DFT results

We ran rVV10 on Nb3SeO8 [C2/m] and found that its volume is 13.4 Å³ per atom.

When MgP4 [P21/c] is calculated with AM05, the formation energy is -0.31 eV per atom.